First-principles data

With r2SCAN meta-GGA, we obtain for Fe4 Mn1 N1 Se4 (P2/c) an elastic shear modulus of 12 GPa and a Young's modulus of elasticity of 28 GPa. With r2SCAN meta-GGA, we obtain for Ga4 Ni1 (I4/mmm) an elastic shear modulus of 20 GPa and a Young's modulus of elasticity of 55 GPa. With r2SCAN+rVV10, we obtain for Bi4 Ca3 Ni3 (I4̄3d) an elastic shear modulus of 24 GPa and a Young's modulus of elasticity of 63 GPa. With r2SCAN+rVV10, we obtain for CsY18N18 (P4/mmm) an elastic shear modulus of 39 GPa and a Young's modulus of elasticity of 97 GPa. With r2SCAN meta-GGA, we obtain for Ge1 S4 Sc5 (I4/m) an elastic shear modulus of 63 GPa and a Young's modulus of elasticity of 156 GPa. With r2SCAN meta-GGA, we obtain for CsPt5SnTe2 (Cmmm) an elastic shear modulus of 20 GPa and a Young's modulus of elasticity of 52 GPa. Calculations on C7 Pb1 Sn1 Ta6 Zr3 (P3m1) with r2SCAN meta-GGA yield an elastic shear modulus of 132 GPa and a Young's modulus of elasticity of 329 GPa. Calculations on Cs1 Sb1 Se2 (P2₁/c) with r2SCAN meta-GGA yield an elastic shear modulus of 6 GPa and a Young's modulus of elasticity of 16 GPa. With r2SCAN meta-GGA, we obtain for Ge1 Si7 Ti4 (P1̄) an elastic shear modulus of 110 GPa and a Young's modulus of elasticity of 259 GPa. Calculations on Ag1 Al2 Au1 Cu2 Ni1 (P4/nmm) with r2SCAN meta-GGA yield an elastic shear modulus of 45 GPa and a Young's modulus of elasticity of 123 GPa. With r2SCAN+U, we obtain for Al1 As1 Nb7 O32 V7 (P1) an elastic shear modulus of 104 GPa and a Young's modulus of elasticity of 271 GPa. Calculations on Li2 Mg1 Se4 Sn1 (P2₁2₁2₁) with r2SCAN+rVV10 yield an elastic shear modulus of 11 GPa and a Young's modulus of elasticity of 30 GPa. Calculations on Si1 Tc1 V2 (F4̄3m) with DFT (PBEsol) yield an elastic shear modulus of 66 GPa and a Young's modulus of elasticity of 182 GPa. With r2SCAN+D4, we obtain for Br5 Nb4 Te3 (P1) an elastic shear modulus of 15 GPa and a Young's modulus of elasticity of 39 GPa. With DFT (PBEsol), we obtain for CeThO4 (P4/mmm) an elastic shear modulus of 85 GPa and a Young's modulus of elasticity of 223 GPa. Calculations on Ge2 Ni3 (P6₃/m) with r2SCAN meta-GGA yield an elastic shear modulus of 64 GPa and a Young's modulus of elasticity of 172 GPa.